DFT results

When the etch step (*N)SiF3 + HCl(g) + NH3(g) → *NH + NH3(g) + SiClF3(g) (HCl breaking the last Si-N back bond, with NH3 as the proton's relay; once the site has reacted with 2 HF) on β-Si3N4(0001) with surface group densities of 6.0 nm⁻² for NH2 and 6.0 nm⁻² for NH (in-plane cell area of 1.50 nm²) is calculated with HSE06-D3(BJ)//r2SCAN+rVV10 with a ωB97M-V cluster correction (remark: r2SCAN+rVV10 missed its lab check on barriers; a higher saddle may lie on the way), the transition-state energy (relative to the separated reactants) is -0.22 eV and the reverse barrier (from the adsorbed products) is 1.20 eV.

When the reaction O-AlEt2* + O3 → O-AlEt(OOOEt)* (oxidant's insertion; following O-H* + AlEt3 → O-AlEt2* + C2H6; the grafted Al is bonded to one O and one OH of the surface) on α-cristobalite SiO2(101) with 4.9 Q3 silanols (single Si-OH) per nm² (surface supercell of 1.63 nm²) is calculated with rev-vdW-DF2//r2SCAN+rVV10 (remark: not checked against measurements; a barrierless path may exist; a lower path may exist; a spin crossing wasn't calculated; its electronic state is in doubt; one determinant describes ozone poorly), the transition-state energy (relative to the separated reactants) is -1.04 eV and the reverse barrier is 2.52 eV.

When the reaction Zn-O + NH3 → Zn-NH2 + H-O of one molecule with one Zn-O bond in amorphous ZnSnO3 (at one 1.91 Å bond picked as typical, with the attacked Zn bonded to 4 O, and the leaving O to 2 Zn and 1 Sn at angles of 103° and 117° to the bond) is calculated with PBE0-D3(BJ) on r2SCAN+rVV10 geometries (remark: barely checked against measurements; a learned potential made the glass; other bonds change too; probably about 0.2 eV too low, to judge by coupled cluster on molecules; the search is unsure in glasses with a metal; includes a lasting rearrangement of the glass), the transition-state energy (relative to the free gas and the empty glass) is 1.32 eV.

When the reaction Si-O + HBr → Si-Br + H-O of one molecule with one Si-O bond in amorphous Hf2Si2O5N2 (at one 1.61 Å bond picked for a low transition state, with the attacked Si bonded to 3 O and 1 N, and the leaving O to 2 Si at an angle of 176° to the bond) is calculated with rev-vdW-DF2 on r2SCAN+rVV10 geometries (remark: barely checked against measurements; a learned potential made the glass; probably about 0.2 eV too low, to judge by coupled cluster on molecules; the search is unsure in glasses with a metal; the attacked bond doesn't fully break), the transition-state energy (relative to the free gas and the empty glass) is 1.21 eV.